{"compound": "RbAsS2", "space_group": "Cc", "method": "LDA", "Voigt–Reuss–Hill shear modulus [GPa]": 5.73, "VRH Young's modulus [GPa]": 15.45, "Hill-averaged Poisson ratio": 0.348, "longitudinal sound speed in the polycrystalline material [km s⁻¹]": 2.762, "v_t (polycrystal) [km s⁻¹]": 1.335}
{"compound": "Mg2La2CuAgP4", "space_group": "Cm", "method": "MACE-MPA-0 (machine-learned potential)", "wavenumber of the lowest-lying optical phonon at the Brillouin zone centre (negative if imaginary) [1/cm]": 58.82}
{"compound": "B2NP", "space_group": "P-4m2", "system": "at 4 GPa", "method": "optB86b-vdW", "remark": "without LO-TO splitting", "highest Γ-point phonon frequency [1/cm]": 915}
{"compound": "Cu2InAlSe4", "space_group": "I-42m", "method": "SCAN", "calculated band-gap energy [eV]": 0.4}